Simulation summary

Crystal & System & Functional & Remark & Surface energy γ (mean of both faces, relative to the equally strained crystal) [J m-2] & Energy relative to the unstrained bulk monoclinic (P21/c) phase [meV per cation] & Absolute value of the vacuum-level discontinuity across the film [eV] \\
\hline
a free-standing (001) film of 6 cation layers cut from tetragonal (P42/nmc) HfO2 & indexed on a 3.6 × 3.6 × 5.2 Å cell, at +3% biaxial strain, bare, held to its symmetry & PBEsol on r2SCAN+rVV10 geometries & not checked against measurements; keeps its phase only while its symmetry is held & 1.44 & 645.8 & 0.00 \\